Simulation summary

Q: What does ωB97X-D3(BJ) give for the gas-phase protolysis Rh(cod)Cp + HBr → Rh(cod)Br + CpH (cod: 1,5-cyclooctadiene)?
A: The new Rh–Br bond length in the first product is 2.40 Å, the Rh-Br Mayer BO (bond formed, product 1) is 0.84, the charge on Rh in the first product from Hirshfeld population analysis is 0.34 e, the H-C distance (new bond, second product) is 1.11 Å and the Mayer bond order between the newly bonded H and C atoms in the second product is 0.92.